According to DFT-r2SCAN, Si₄O₇Te in P3̄m1 has a ρ_calc of 1.67 g/cm3, an energy relative to competing phases of 68 meV atom⁻¹ and a cohesive energy (E_coh) of 5.99 eV/atom.
At the DFT-r2SCAN level, Zn₂₀BeS₂₀ in P1 shows a ρ_calc of 4.06 g/cm3, an energy relative to competing phases of 50 meV atom⁻¹ and a cohesive energy (E_coh) of 3.17 eV/atom.
At the r2SCAN+rVV10 level, Ba3Cu2Ge2 in Immm shows a ρ_calc of 5.60 g/cm3, an energy relative to competing phases of 94 meV atom⁻¹, a cohesive energy (E_coh) of 3.70 eV/atom and a DOS(EF) of 0.41 per eV per atom.
According to r2SCAN+U, La₃Fe₂CrO₉ in I2₁2₁2₁ has a ρ_calc of 6.66 g/cm3 and an energy relative to competing phases of 8 meV atom⁻¹.
At the DFT-r2SCAN level, NiOsSb4 in P21/c shows a ρ_calc of 9.37 g/cm3, a cohesive energy (E_coh) of 3.91 eV/atom and a DOS(EF) of 0.101 per eV per atom.
At the DFT-r2SCAN level, ReOs₃Ir₃ in P6₃/m shows a ρ_calc of 22.37 g/cm3, an energy relative to competing phases of 11 meV atom⁻¹, a cohesive energy (E_coh) of 7.71 eV/atom and a DOS(EF) of 0.70 per eV per atom.
According to r2SCAN+rVV10, Ti₃Sn₄OsO₁₆ in Pmmm has a ρ_calc of 6.54 g/cm3, an energy relative to competing phases of 40 meV atom⁻¹ and a cohesive energy (E_coh) of 5.79 eV/atom.
According to DFT-r2SCAN, MgIn2N2 in R-3m has a ρ_calc of 6.45 g/cm3, an energy relative to competing phases of 14 meV atom⁻¹ and a cohesive energy (E_coh) of 3.56 eV/atom.
According to r2SCAN+rVV10, Cu2Te3 in C2/m has a ρ_calc of 7.39 g/cm3, an energy relative to competing phases of 54 meV atom⁻¹, a cohesive energy (E_coh) of 3.16 eV/atom and a DOS(EF) of 0.38 per eV per atom.
According to r2SCAN+U, BaFeSi₃O₉ in Ama2 has a ρ_calc of 3.79 g/cm3 and an energy relative to competing phases of 67 meV atom⁻¹.
At the DFT-r2SCAN level, Sr₁₁Si₄O₁₉ in I4̄m2 shows a ρ_calc of 4.20 g/cm3, an energy relative to competing phases of 101 meV atom⁻¹ and a cohesive energy (E_coh) of 5.86 eV/atom.
At the r2SCAN+rVV10 level, BaSrBe₄N₄ in P4/mbm shows a ρ_calc of 4.20 g/cm3, an energy relative to competing phases of 0 meV atom⁻¹ and a cohesive energy (E_coh) of 5.12 eV/atom.
At the DFT-r2SCAN level, Nb5CoGa2 in I4/mcm shows a ρ_calc of 8.41 g/cm3, an energy relative to competing phases of 37 meV atom⁻¹, a cohesive energy (E_coh) of 5.60 eV/atom and a DOS(EF) of 0.61 per eV per atom.
At the DFT-r2SCAN level, Th₂Ir₂Pt₄Ga in C2/m shows a ρ_calc of 16.84 g/cm3, an energy relative to competing phases of 21 meV atom⁻¹, a cohesive energy (E_coh) of 6.72 eV/atom and a DOS(EF) of 0.48 per eV per atom.
At the DFT-r2SCAN level, Hf₆In₃C₄ in P6̄m2 shows a ρ_calc of 11.18 g/cm3, an energy relative to competing phases of 11 meV atom⁻¹, a cohesive energy (E_coh) of 6.68 eV/atom and a DOS(EF) of 0.24 per eV per atom.
According to DFT-r2SCAN, Hf₃GeO₈ in I4̄2m has a ρ_calc of 9.42 g/cm3, an energy relative to competing phases of 12 meV atom⁻¹ and a cohesive energy (E_coh) of 7.11 eV/atom.
At the DFT-r2SCAN level, CeZr2N4 in Pnma shows a ρ_calc of 6.77 g/cm3, an energy relative to competing phases of 52 meV atom⁻¹ and a cohesive energy (E_coh) of 6.64 eV/atom.
According to DFT-r2SCAN, parawollastonite (CaSiO₃) in P2₁/c has a ρ_calc of 2.91 g/cm3, an energy relative to competing phases of -28 meV atom⁻¹ and a cohesive energy (E_coh) of 6.33 eV/atom. Experiment gives CaSiO3 (P21/c) a density of 2.975 g/cm³ (wollastonite 2M).
According to DFT-r2SCAN, Er2Mg11Si in P4/nmm has a ρ_calc of 3.27 g/cm3, an energy relative to competing phases of 75 meV atom⁻¹ and a DOS(EF) of 0.46 per eV per atom.
At the DFT-r2SCAN level, Ba16OsW7O40 in Cm shows a ρ_calc of 7.31 g/cm3, an energy relative to competing phases of 0 meV atom⁻¹ and a cohesive energy (E_coh) of 6.15 eV/atom.
According to DFT-r2SCAN, Rb₆BaBi₄Hf₄O₁₈ in P2/m has a ρ_calc of 6.75 g/cm3, an energy relative to competing phases of 47 meV atom⁻¹ and a cohesive energy (E_coh) of 5.20 eV/atom.
According to r2SCAN+D4, BiVO₄ in P2₁/m has a ρ_calc of 6.12 g/cm3. In the lab, BiVO4 (pucherite, Pbcn) shows a density of 6.57 g/cm³ (calculated from X-ray cell).
At the DFT-r2SCAN level, Na₂Mo₃S₄ in P1̄ shows a ρ_calc of 4.64 g/cm3, an energy relative to competing phases of -15 meV atom⁻¹ and a cohesive energy (E_coh) of 4.45 eV/atom.
According to HSE06+D3, CsAl₃Sb₂Te₂ in R3m has a ρ_calc of 4.54 g/cm3 and an energy relative to competing phases of 239 meV atom⁻¹.